First-principles data

Compound & Symmetry & System & Theory & Result \\
\hline
tetragonal CuZn₂GaTe₄ & I4̄2m, No. 121 & - & strained cells' levels (r²SCAN, without spin-orbit coupling) & deformation potential constant for holes 1.9 eV \\
WRu3 & P63/mmc & - & vdW-DF-cx & mass per unit volume 14.50 g/cm^3; energy relative to competing phases -8 meV atom⁻¹; N(EF) 1.01 per eV per atom \\
Ba6Bi3O2 & I4/mmm & (001) surface & r²SCAN+rVV10 & E_vac − EF 3.30 eV \\
monoclinic Sb₂AsS₂ & C2/m, No. 12 & - & r²SCAN's bands fitted to HSE06's (with spin-orbit coupling) & band gap used in the calculation (HSE06 with spin-orbit coupling) 0.59 eV \\
SrSb4O11 & P6322 & - & HSE06 & calculated smallest direct band-gap energy Eg,dir 2.59 eV; calculated energy gap including spin-orbit interaction 2.60 eV \\
rhombohedral Li₄CuGa₃ & R3m, No. 160 & spin-orbit: if heavy & r2SCAN & ω_log (r2SCAN, with any SOC correction) 18.5 meV; London magnetic penetration depth of the defect-free crystal (r2SCAN plus any SOC correction) 35 nm; ξ0 (clean limit, r2SCAN + any SOC correction) 6126 nm; λep⟨(ħω)²⟩ in r²SCAN, including any correction for spin–orbit coupling 234 meV² \\
SrCaYRuO6 & Pc & (11-1) surface & r2SCAN & surface energy σ 1.21 J/m2 \\
monoclinic InSb₃Se₆ & P2₁/m, No. 11 & - & a photodiode's simulation (drift-diffusion, with HSE06's gap and carriers and r²SCAN+rVV10's spectrum) & bandwidth (BW) as a photodiode 4.57 GHz; η × f_3dB 3.80 GHz; saturation photocurrent density 1165.0 A/cm²; QE at 980 nm 83 % \\
orthorhombic ordered HgSe₀.₇₅S₀.₂₅ & Pmn2₁, No. 31 & - & r2SCAN & magnetic moment 0.00 Bohr magnetons per atom \\
tetragonal AgCuZnSiSe₄ & I4̄, No. 82 & - & HSE06 & calculated smallest direct band-gap energy Eg,dir 1.43 eV \\
trirutile Cr₂WO₆ & - & - & r²SCAN+U & phonon mean free path at 50% cumulative lattice thermal conductivity at room temperature (BTE, r2SCAN+U) 154.9 nm; four-phonon scattering fraction for heat-carrying modes at room temperature from the Boltzmann transport equation with r2SCAN+U 2.9 % \\
orthorhombic Mg₅Pb₂ & Ibam, No. 72 & - & r2SCAN & mass per unit volume 5.26 g/cm^3; energy relative to competing phases 71 meV atom⁻¹; energy of cohesion 2.10 eV/atom; N(EF) 0.34 per eV per atom \\